DFT results

When an Y vacancy in cubic yttrium oxide (No. 206) (minimum-energy configuration at every charge state) is calculated with r²SCAN (remark: not checked against measurements), the relaxation volume ΔV<sub>rel</sub> of the -3 charge state, Fermi energy at the valence band edge is 13.6 Å^3, the relaxation volume of the defect with charge -3, electron chemical potential at the CBM is 0.5 Å^3, the rate of change of the formation energy with equibiaxial tensile strain in (001), charge -3, Fermi level at the top of the valence band is -125 meV/%, the dE_f/dε for uniaxial stress ∥ [110] (ε > 0 in tension, q = -3, E<sub>F</sub> = E<sub>VBM</sub>, min. over orientations) is -94 meV/% and the max. dE_f/dε over orientations (uniaxial stress ∥ [110], tensile ε > 0, q = -3, E<sub>F</sub> = E<sub>VBM</sub>) is -7 meV/%.
When Re on Zr's site in rock-salt ZrN (Fm-3m) is calculated with r²SCAN (remark: not checked against measurements), the trace of the relaxation volume tensor is -4.6 Å^3, the biaxial strain coefficient of the formation energy, (001) plane, tensile strain positive is 118 meV/% and the strain coefficient of the formation energy for uniaxial stress along [100], tension positive is 49 meV/%.
We ran DD-r2SCAN on Re on Ga's site in β-Ga2O3 (C2/m) (in its lowest form at each charge) (remark: not checked against measurements) and found that its relaxation volume ΔV<sub>rel</sub> of the +2 charge state, Fermi energy at the valence band edge is 4.5 Å^3 and its relaxation volume of the defect with charge +2, electron chemical potential at the CBM is 18.8 Å^3.
We ran HSE on a Be substitutional on Si in 4H-silicon carbide (minimum-energy configuration at every charge state) (remark: the spin is unsure; not checked against measurements) and found that its relaxation volume ΔV<sub>rel</sub> of the 0 charge state is -0.4 Å^3, its slope of the defect formation energy versus biaxial strain in the (001) plane (tensile positive) for charge state 0 is 55 meV/%, its lowest slope of formation energy vs. tensile strain among defect orientations, uniaxial stress along [100], charge 0 is 13 meV/% and its highest slope of formation energy vs. tensile strain among defect orientations, uniaxial stress along [100], charge 0 is 26 meV/%.
We ran HSE on W at an interstitial site in theta-alumina (No. 12) (minimum-energy geometry along the jump path) (remark: a rival form or path lies close; not checked against measurements) and found that its relaxation volume ΔV<sub>rel</sub> of the +2 charge state, Fermi energy at the valence band edge is 21.9 Å^3 and its relaxation volume of the defect with charge +2, electron chemical potential at the CBM is 36.4 Å^3.
When As on N's site in wurtzite GaN (P63mc) (in its lowest form at each charge) is calculated with r²SCAN (remark: not checked against measurements), the relaxation volume ΔV<sub>rel</sub> of the 0 charge state is 17.3 Å^3, the slope of the defect formation energy versus biaxial strain in the (001) plane (tensile positive) for charge state 0 is -314 meV/% and the ∂E<sub>form</sub>/∂ε for [100] uniaxial loading with free lateral relaxation, tensile strain positive, charge 0 is -106 meV/%.
When interstitial C in TaSi2 (P6222) is calculated with r²SCAN, the relaxation volume in a 243-site supercell is 12.0 Å^3, the distance from the point-defect atom to the closest silicon atom is 1.77 angstrom and the Bader charge of the C defect atom is -2.49 e.
We ran GGA-PBEsol on substitutional Cu in fcc aluminum (remark: this method missed its lab check) and found that its trace of the relaxation volume tensor is -6.6 Å^3, its biaxial strain coefficient of the formation energy, (111) plane, tensile strain positive is 38 meV/% and its strain coefficient of the formation energy for uniaxial stress along [100], tension positive is 10 meV/%.
We ran r²SCAN on Zn on Cu's site in Cu (Fm-3m) (remark: the same calculation in PBEsol missed its lab check) and found that its trace of the relaxation volume tensor is 1.9 Å^3, its biaxial strain coefficient of the formation energy, (111) plane, tensile strain positive is -25 meV/% and its strain coefficient of the formation energy for uniaxial stress along [100], tension positive is -3 meV/%.
We ran r²SCAN on substitutional Be in cubic diamond (carbon) (minimum-energy configuration at every charge state) and found that its relaxation volume ΔV<sub>rel</sub> of the -2 charge state, Fermi energy at the valence band edge is 4.1 Å^3, its relaxation volume of the defect with charge -2, electron chemical potential at the CBM is 2.4 Å^3, its rate of change of the formation energy with equibiaxial tensile strain in (001), charge -2, Fermi level at the top of the valence band is -204 meV/% and its slope of defect formation energy vs. tensile strain, uniaxial stress along [110], charge -2, Fermi level at the valence band edge is -101 meV/%.
When N at an interstitial site in α-quartz germanium dioxide (No. 152) (minimum-energy geometry along the jump path) is calculated with HSE (remark: a rival form or path lies close; not checked against measurements), the relaxation volume ΔV<sub>rel</sub> of the -1 charge state, Fermi energy at the valence band edge is 4.1 Å^3 and the relaxation volume of the defect with charge -1, electron chemical potential at the CBM is -4.9 Å^3.
We ran r²SCAN on a Ge substitutional on Si in quartz (silica) (No. 154) (minimum-energy configuration at every charge state) (remark: not checked against measurements) and found that its relaxation volume ΔV<sub>rel</sub> of the 0 charge state is 2.3 Å^3, its slope of the defect formation energy versus biaxial strain in the (001) plane (tensile positive) for charge state 0 is -7 meV/%, its lowest slope of formation energy vs. tensile strain among defect orientations, uniaxial stress along [100], charge 0 is -5 meV/% and its highest slope of formation energy vs. tensile strain among defect orientations, uniaxial stress along [100], charge 0 is 2 meV/%.
When substitutional Mn in bcc niobium is calculated with GGA-PBEsol (remark: this method missed its lab check), the trace of the relaxation volume tensor is -7.4 Å^3.
We ran r2SCAN (VASP) on Sn_Ag at the (111) intrinsic stacking fault in Ag (silver) (No. 225) and found that its relaxation volume Ω<sub>rel</sub> in the bulk-like region distant from the fault is 6.1 Å^3.
We ran r²SCAN on a Sb substitutional on Sc in L12 scandium trialuminide (No. 221) (remark: not checked against measurements) and found that its trace of the relaxation volume tensor is 10.3 Å^3, its biaxial strain coefficient of the formation energy, (001) plane, tensile strain positive is -96 meV/% and its strain coefficient of the formation energy for uniaxial stress along [100], tension positive is -40 meV/%.
When a Cd substitutional on Ta in θ-tantalum nitride is calculated with r²SCAN (remark: not checked against measurements), the trace of the relaxation volume tensor is 3.8 Å^3, the biaxial strain coefficient of the formation energy, (001) plane, tensile strain positive is -207 meV/% and the strain coefficient of the formation energy for uniaxial stress along [100], tension positive is -73 meV/%.
When a Ni substitutional on Hf in monoclinic hafnium oxide (minimum-energy configuration at every charge state) is calculated with HSE (remark: the spin is unsure; not checked against measurements), the relaxation volume ΔV<sub>rel</sub> of the -1 charge state, Fermi energy at the valence band edge is -2.2 Å^3 and the relaxation volume of the defect with charge -1, electron chemical potential at the CBM is -2.2 Å^3.
We ran r²SCAN on Hf at an interstitial site in CuAu-I ordered In<sub>0.5</sub>Ga<sub>0.5</sub>As (ordered alloy, lowest-energy configuration along the migration path) (remark: a rival form or path lies close; not checked against measurements) and found that its relaxation volume ΔV<sub>rel</sub> of the +2 charge state, Fermi energy at the valence band edge is 35.2 Å^3 and its relaxation volume of the defect with charge +2, electron chemical potential at the CBM is 65.9 Å^3.
When Bi on Zn's site in wurtzite ZnO (P63mc) (in its lowest form at each charge) is calculated with r²SCAN (remark: not checked against measurements), the relaxation volume ΔV<sub>rel</sub> of the +3 charge state, Fermi energy at the valence band edge is 23.7 Å^3, the relaxation volume of the defect with charge +3, electron chemical potential at the CBM is 28.7 Å^3, the rate of change of the formation energy with equibiaxial tensile strain in (001), charge +3, Fermi level at the top of the valence band is -310 meV/% and the slope of defect formation energy vs. tensile strain, uniaxial stress along [100], charge +3, Fermi level at the valence band edge is -82 meV/%.
When a N vacancy neighboring an O substitutional on N in cubic boron nitride (minimum-energy configuration at every charge state) is calculated with DD-r2SCAN (remark: the pair may not be bound; not checked against measurements), the relaxation volume ΔV<sub>rel</sub> of the +2 charge state, Fermi energy at the valence band edge is -0.1 Å^3, the relaxation volume of the defect with charge +2, electron chemical potential at the CBM is 1.1 Å^3, the minimum dE_f/dε over defect orientations for biaxial tensile strain in the (001) plane, q = +2, E<sub>F</sub> at the VBM is -7 meV/%, the largest (most positive) strain derivative of the formation energy among defect orientations, (001) biaxial tension, charge state +2, Fermi level at the valence band maximum is 7 meV/%, the dE_f/dε for uniaxial stress ∥ [110] (ε > 0 in tension, q = +2, E<sub>F</sub> = E<sub>VBM</sub>, min. over orientations) is -12 meV/% and the max. dE_f/dε over orientations (uniaxial stress ∥ [110], tensile ε > 0, q = +2, E<sub>F</sub> = E<sub>VBM</sub>) is 12 meV/%.
We ran DD-r2SCAN on H at an interstitial site neighboring H at an interstitial site in wurtzite beryllium oxide (minimum-energy configuration at every charge state) (remark: the pair may not be bound; not checked against measurements) and found that its relaxation volume ΔV<sub>rel</sub> of the -2 charge state, Fermi energy at the valence band edge is 13.4 Å^3, its relaxation volume of the defect with charge -2, electron chemical potential at the CBM is -2.9 Å^3, its rate of change of the formation energy with equibiaxial tensile strain in (001), charge -2, Fermi level at the top of the valence band is -407 meV/% and its slope of defect formation energy vs. tensile strain, uniaxial stress along [100], charge -2, Fermi level at the valence band edge is -153 meV/%.
We ran r²SCAN on a Cd substitutional on Ni in fluorite-type nickel disilicide (remark: not checked against measurements) and found that its trace of the relaxation volume tensor is 22.8 Å^3, its biaxial strain coefficient of the formation energy, (001) plane, tensile strain positive is -141 meV/% and its strain coefficient of the formation energy for uniaxial stress along [100], tension positive is -42 meV/%.
When F at an interstitial site neighboring substitutional P in diamond-cubic germanium (minimum-energy configuration at every charge state) is calculated with DD-r2SCAN, the relaxation volume ΔV<sub>rel</sub> of the 0 charge state is 3.5 Å^3, the slope of the defect formation energy versus biaxial strain in the (001) plane (tensile positive) for charge state 0 is -21 meV/%, the lowest slope of formation energy vs. tensile strain among defect orientations, uniaxial stress along [110], charge 0 is -13 meV/% and the highest slope of formation energy vs. tensile strain among defect orientations, uniaxial stress along [110], charge 0 is -7 meV/%.
When a Si substitutional on Zr in m-zirconia (minimum-energy configuration at every charge state) is calculated with r²SCAN (remark: not checked against measurements), the relaxation volume ΔV<sub>rel</sub> of the 0 charge state is 3.5 Å^3, the slope of the defect formation energy versus biaxial strain in the (001) plane (tensile positive) for charge state 0 is 141 meV/% and the ∂E<sub>form</sub>/∂ε for [100] uniaxial loading with free lateral relaxation, tensile strain positive, charge 0 is 12 meV/%.
When S at an interstitial site in diamond cubic silicon (minimum-energy geometry along the jump path) is calculated with r²SCAN (remark: this method missed its lab check), the relaxation volume ΔV<sub>rel</sub> of the 0 charge state is 18.7 Å^3.
When an O vacancy neighboring a N substitutional on O in rutile tin dioxide (minimum-energy geometry along the jump path) is calculated with r²SCAN (remark: a rival form or path lies close; not checked against measurements), the relaxation volume ΔV<sub>rel</sub> of the +1 charge state, Fermi energy at the valence band edge is 3.0 Å^3 and the relaxation volume of the defect with charge +1, electron chemical potential at the CBM is 11.6 Å^3.
When a P vacancy neighboring an As substitutional on P in zincblende indium phosphide (No. 216) (minimum-energy geometry along the jump path) is calculated with HSE (remark: a rival form or path lies close; the same calculation in r2SCAN missed its lab check), the relaxation volume ΔV<sub>rel</sub> of the +1 charge state, Fermi energy at the valence band edge is -2.0 Å^3 and the relaxation volume of the defect with charge +1, electron chemical potential at the CBM is 12.1 Å^3.
When a Ga substitutional on Mo in α-molybdenum disilicide (No. 139) is calculated with RPBE (remark: not checked against measurements), the trace of the relaxation volume tensor is 6.1 Å^3, the biaxial strain coefficient of the formation energy, (001) plane, tensile strain positive is -207 meV/% and the strain coefficient of the formation energy for uniaxial stress along [100], tension positive is -78 meV/%.
When a Co substitutional on Ti in TiSi<sub>2</sub> (titanium disilicide) (No. 70) (a < b < c axis setting) is calculated with r²SCAN, the relaxation volume in a 192-site supercell is -7.9 Å^3, the distance from the point-defect atom to the closest silicon atom is 2.47 angstrom and the Bader charge of the Co defect atom is -0.17 e.
We ran HSE on a Tc substitutional on Si in beta-silicon nitride (No. 176) (minimum-energy configuration at every charge state) (remark: not checked against measurements) and found that its relaxation volume ΔV<sub>rel</sub> of the 0 charge state is 7.5 Å^3.
When Hf on In's site next to a vacancy of Ga in InGaZnO4 (P2/m) (with its cations ordered, in its lowest form at each charge) is calculated with HSE (remark: not checked against measurements), the relaxation volume ΔV<sub>rel</sub> of the -1 charge state, Fermi energy at the valence band edge is 3.1 Å^3 and the relaxation volume of the defect with charge -1, electron chemical potential at the CBM is -0.6 Å^3.
We ran r²SCAN on an Al-on-Mo antisite in Al<sub>8</sub>Mo<sub>3</sub> (No. 12) (Wyckoff position 4i of Mo, β = 101° setting) and found that its relaxation volume in a 220-site supercell is 3.6 Å^3, its distance from the point-defect atom to the closest aluminum atom is 2.64 angstrom and its off-centre displacement of the Al defect atom from its site is 0.56 angstrom.